Crystal  Case  Functional  Atoms-in-molecules (AIM) charge on Ru in the ground state [e]  QTAIM charge of Ru in the presence of the core hole, including the hole's charge [e]
Ru(0001) with one hcp-bound O atom per four top-layer Ru atoms (2×2 periodicity)  surface Ru atom (bonded to 9 Ru, and to N of the adsorbate; 1.2 Å below the adsorbate-free surface's top heavy atom) beside intact adsorbed aniline, coverage 0.99 per nm²  r²SCAN on r²SCAN+rVV10 geometries  0.12  -0.17